DFT results

crystal	space group	functional	result
LaV3O9	C2221, No. 20	r2SCAN	average partial charge on lanthanum by Bader partitioning 2.32 e; average partial charge on vanadium by Bader partitioning 2.29 e; average partial charge on oxygen by Bader partitioning -1.02 e
Mn5Ru6Si	Immm, No. 71	r2SCAN	average partial charge on manganese by Bader partitioning 0.70 e; average partial charge on ruthenium by Bader partitioning -0.67 e; average partial charge on silicon by Bader partitioning 0.53 e
CaYSn2	Pmc21	r2SCAN	average partial charge on calcium by Bader partitioning 1.34 e; average partial charge on yttrium by Bader partitioning 1.53 e; average partial charge on tin by Bader partitioning -1.43 e
paralstonite barium calcium carbonate	-	r2SCAN	average partial charge on barium by Bader partitioning 1.68 e; average partial charge on calcium by Bader partitioning 1.68 e; average partial charge on carbon by Bader partitioning 2.33 e; average partial charge on oxygen by Bader partitioning -1.34 e
Y2Pt8P	Amm2, No. 38	r2SCAN	average partial charge on yttrium by Bader partitioning 1.94 e; average partial charge on platinum by Bader partitioning -0.52 e; average partial charge on phosphorus by Bader partitioning 0.28 e
Li8N2Se	I41md, No. 109	r2SCAN	average partial charge on lithium by Bader partitioning 0.85 e; average partial charge on nitrogen by Bader partitioning -2.50 e; average partial charge on selenium by Bader partitioning -1.81 e
C11H13CuNO6	P21	r²SCAN+rVV10	average partial charge on nitrogen by Bader partitioning -1.10 e; average partial charge on hydrogen by Bader partitioning 0.23 e; average partial charge on copper by Bader partitioning 1.24 e; average partial charge on carbon by Bader partitioning 0.40 e; average partial charge on oxygen by Bader partitioning -1.24 e
BaY4In5	P4/mmm, No. 123	r2SCAN	average partial charge on barium by Bader partitioning 1.07 e; average partial charge on yttrium by Bader partitioning 1.42 e; average partial charge on indium by Bader partitioning -1.35 e
YZrRh	P-62m, No. 189	r2SCAN	average partial charge on yttrium by Bader partitioning 1.53 e; average partial charge on zirconium by Bader partitioning 1.03 e; average partial charge on rhodium by Bader partitioning -2.57 e
Fe4Rh4Pd5	I4/m, No. 87	r2SCAN	average partial charge on iron by Bader partitioning 0.74 e; average partial charge on rhodium by Bader partitioning -0.29 e; average partial charge on palladium by Bader partitioning -0.36 e
LiAgS	Fddd, No. 70	r2SCAN	average partial charge on lithium by Bader partitioning 0.89 e; average partial charge on silver by Bader partitioning 0.29 e; average partial charge on sulfur by Bader partitioning -1.18 e
Hf11Ga10	I4/mmm, No. 139	r2SCAN	average partial charge on hafnium by Bader partitioning 1.24 e; average partial charge on gallium by Bader partitioning -1.37 e
VFe2	I4/mmm	r2SCAN	average partial charge on vanadium by Bader partitioning 0.82 e; average partial charge on iron by Bader partitioning -0.41 e
SrMg4In15	P4/mmm, No. 123	r2SCAN	average partial charge on strontium by Bader partitioning 1.26 e; average partial charge on magnesium by Bader partitioning 1.45 e; average partial charge on indium by Bader partitioning -0.47 e
La6BiSe5	C2/m, No. 12	r²SCAN+rVV10	average partial charge on lanthanum by Bader partitioning 1.54 e; average partial charge on bismuth by Bader partitioning -1.63 e; average partial charge on selenium by Bader partitioning -1.52 e
Nb4GaAlC2	P-6m2, No. 187	r2SCAN	average partial charge on niobium by Bader partitioning 1.17 e; average partial charge on gallium by Bader partitioning -0.67 e; average partial charge on aluminum by Bader partitioning -0.29 e; average partial charge on carbon by Bader partitioning -1.85 e